* (001)-oriented polar orthorhombic HfO2 (space group Pca2_1) between short-circuited (110)-oriented tungsten electrodes, 8 cation planes thick, bcc W strained to fit the film, abrupt single-domain model, polarization counted from cubic fluorite, with 1/2 N added for each outermost cation at its top interface, polarized toward the top interface, planes counted from the interface that the polarization points away from: r2SCAN+rVV10 (remark: not checked against measurements) mean QTAIM charge of the cations in cation plane 1 2.44 e, mean QTAIM charge of the cations in cation plane 2 2.65 e, mean QTAIM charge of the cations in cation plane 3 2.65 e, mean QTAIM charge of the cations in cation plane 4 2.66 e, mean QTAIM charge of the cations in cation plane 5 2.66 e, mean QTAIM charge of the cations in cation plane 6 2.66 e
* shorted BaTiO3-based FeCAP (P4mm phase, (001) orientation) with Pt(001) electrodes, TiO2-terminated film, 17 cation planes, fcc Pt electrodes clamped to the film lattice, abrupt monodomain model, top interface with a full layer of Nb on the outermost cation sites, polarization pointing into the top interface, layers counted from the bottom one: r2SCAN+rVV10 (remark: not checked against measurements) mean QTAIM charge of the cations in cation plane 1 2.18 e, mean QTAIM charge of the cations in cation plane 2 1.57 e, mean QTAIM charge of the cations in cation plane 3 2.28 e, mean QTAIM charge of the cations in cation plane 4 1.56 e, mean QTAIM charge of the cations in cation plane 5 2.28 e, mean QTAIM charge of the cations in cation plane 6 1.56 e
* (001)-oriented tetragonal P4mm PbTiO3 sandwiched between SrO-terminated SrRuO3(001) (bottom) and Pt(001) (top), with the electrodes shorted, 17 cation planes thick, ending in TiO2, cubic perovskite SrRuO3 and fcc Pt strained to fit the film, abrupt single-domain model, polarized away from the top interface, reached by spontaneous reversal from the opposite polarity, planes counted from the interface that the polarization points away from: r2SCAN+rVV10 (remark: not checked against measurements) mean QTAIM charge of the cations in cation plane 1 2.23 e, mean QTAIM charge of the cations in cation plane 2 1.44 e, mean QTAIM charge of the cations in cation plane 3 2.30 e, mean QTAIM charge of the cations in cation plane 4 1.43 e, mean QTAIM charge of the cations in cation plane 5 2.30 e, mean QTAIM charge of the cations in cation plane 6 1.43 e
* shorted metal-ferroelectric-metal structure of Pca2_1 Hf0.5Zr0.5O2(001) with Ti-terminated TiN(111) as top and bottom electrodes, 8 cation planes thick, ordered alloy, rock-salt TiN strained to fit the film, abrupt single-domain model, polarization counted from cubic fluorite, polarized from bottom to top, with one added H atom between cation planes 3 and 4 from the bottom, one per 79 Å², neutral cell, planes counted from the interface that the polarization points away from: r2SCAN+rVV10 (remark: not checked against measurements; the film became distorted at an interface) mean QTAIM charge of the cations in cation plane 1 2.15 e, mean QTAIM charge of the cations in cation plane 2 2.66 e, mean QTAIM charge of the cations in cation plane 3 2.67 e, mean QTAIM charge of the cations in cation plane 4 2.67 e, mean QTAIM charge of the cations in cation plane 5 2.67 e, mean QTAIM charge of the cations in cation plane 6 2.62 e
* shorted wurtzite-Al0.67Sc0.33N (0001) capacitor with W(110) as the lower and Al(111) as the upper electrode, 8 cation planes thick, ordered alloy with zigzag chains of the rarer cation, bcc W and fcc Al strained to fit the film, abrupt single-domain model, polarized away from the top interface, planes counted from the interface that the polarization points away from: r2SCAN+rVV10 (remark: not checked against measurements; an electrode reconstructed) mean QTAIM charge of the cations in cation plane 1 2.22 e, mean QTAIM charge of the cations in cation plane 2 2.23 e, mean QTAIM charge of the cations in cation plane 3 2.22 e, mean QTAIM charge of the cations in cation plane 4 2.22 e, mean QTAIM charge of the cations in cation plane 5 2.23 e, mean QTAIM charge of the cations in cation plane 6 2.22 e